Computed values

| Compound | Symmetry | Theory | Result |
|---|---|---|---|
| Mg3ZnSi3As6Se | R3 | r2SCANh, of the electrons alone, at long wavelengths | birefringence 0.026; index of refraction (n) 2.831 |
| Cu2InBSe4 | I-4 | HSE06 | computed direct band gap 1.72 eV |